| Compound | Symmetry | Case | experiment | Functional | Remark | Result |
|---|---|---|---|---|---|---|
| orthorhombic InI | Cmcm | (010) slab, 18.7 Å thick film | - | LDA | - | E_vac − E_VBM 4.81 eV |
| SiGe5N8 | I-4 | - | - | PBEsol | doubtful | directional harmonic mean hole mass ⟨1/mh*⟩⁻¹ 1.408 m0 |
| TiO | - | (11-20) slab, ca. 8 Å thick, outermost titanium exchanged for silicon | - | rVV10 | - | E_vac − E_VBM 4.28 eV |
| SnO2 | P63mc | sheet, 2 layers | SnO2 (P42/mnm): ionisation energy = 8.6 eV | HSE06@PBE | doubtful | E_vac − E_VBM 9.60 eV |